Q: What does LAK on r2SCAN geometries give for an In atom (bonded to 4 O at 2.06 to 2.12 Å) in reduced-density amorphous InGaZnO4 (ρ = 4.75 g cm⁻³) (defect-free, melt-quenched sample 8) (remark: such values missed their lab check, which had only other elements; a learned potential made the glass)?
A: The C_Q(¹¹⁵In) is -202 MHz.

Task: estimate the r²SCAN result for an In atom (bonded to 6 O; 3.96 Å from the defect) at an O vacancy holding one H (charge -1; as H on metal; the missing O was bonded to 4 In; nearest metals In at 1.9 Å, In at 2.2 Å, In at 2.3 Å, In at 2.7 Å and Zn at 2.9 Å) in amorphous indium-zinc oxide (1:2 In:Zn) (remark: such values missed their lab check, which had only other elements; a learned potential made the glass; it may ionize in a larger cell; metals trap two of the electrons, and in HSE06 such forms are almost never as stable as charge +1).
Answer: C_Q(¹¹⁵In) -140 MHz and η_Q 0.49